Formula  Space group  Case  Functional  Remark  Result  measured
orthorhombic VMnB2  Amm2  (010) face, 4.5 Å film  DFT (LDA)  doubtful: it includes the strain energy of another functional's geometry  surface energy 4.42 J/m2  -
rhombohedral ordered InGa0.5Al0.5O3  R3  neutral H_i center, 40-atom cell, from the pure elements  MACE-MPA-0 (machine-learned potential)  -  formation energy 0.37 eV  -
2H-tin disulfide  P-3m1  N_S center, under +1.6% of biaxial strain in the (0001) plane, 1 in 18  PBE+D3(BJ)  -  lattice constant a 3.728 Å; lattice constant c 5.653 Å; mean distance from the doped site to its 3 nearest neighbours 2.222 Å; change in volume per atom -1.104 %  -
rutile-type silica  -  (110) face, 5.9 Å film  DFT-PBE  doubtful: it includes the strain energy of another functional's geometry  surface energy 0.79 J/m2  SiO2 (phase not stated): mean surface energy 0.287 J/m² (surface free energy in vacuo)